Simulation summary

orthorhombic Y-Ir-Pb compound Y5Ir2Pb (Fmmm), neutral missing iridium atom (site 2 of 2), 32-atom cell by GGA-PBEsol → density of electronic states g(E) within roughly 0.4 eV on either side of the Fermi level 0.971 states/eV per atom
triclinic MgZr6N (magnesium zirconium nitride) (P-1), hafnium substituting for zirconium (14-fold site), 1 in 18 by r²SCAN+SOC → density of electronic states g(E) within roughly 0.4 eV on either side of the Fermi level 0.870 states/eV per atom
monoclinic TiHf5NbC7 (titanium hafnium niobium carbide) (Cm), neutral missing carbon atom (site 5 of 7), 42-atom cell by GGA-PBEsol → density of electronic states g(E) within roughly 0.4 eV on either side of the Fermi level 0.214 states/eV per atom
cubic Nb-Rh-Co compound NbRhCo4 (F-43m), copper substituting for cobalt, 1 in 16 by LDA → density of electronic states g(E) within roughly 0.4 eV on either side of the Fermi level 1.436 states/eV per atom, spin polarisation near the Fermi level -45.49 %, total magnetization of the cell 19.17 μ_B, largest on-site spin moment 1.248 μ_B
monoclinic Nb-Ru compound Nb5Ru (C2/m), tantalum substituting for niobium (site 1 of 3), 1 in 20 by GGA-PBEsol → density of electronic states g(E) within roughly 0.4 eV on either side of the Fermi level 0.814 states/eV per atom
tetragonal Sc2TiZnN (scandium titanium zinc nitride) (P4/mmm), neutral missing scandium atom, 30-atom cell by BLYP → density of electronic states g(E) within roughly 0.4 eV on either side of the Fermi level 0.776 states/eV per atom
tetragonal ZrHfCN (P4mm), neutral missing hafnium atom (next to 4 C and 2 N), 48-atom cell by SCAN+rVV10 → density of electronic states g(E) within roughly 0.4 eV on either side of the Fermi level 0.217 states/eV per atom
tetragonal Ba-Mg-Au-Ag compound BaMg2AuAg (I4mm), strontium substituting for barium, 1 in 5 by GGA-PBEsol → density of electronic states g(E) within roughly 0.4 eV on either side of the Fermi level 0.518 states/eV per atom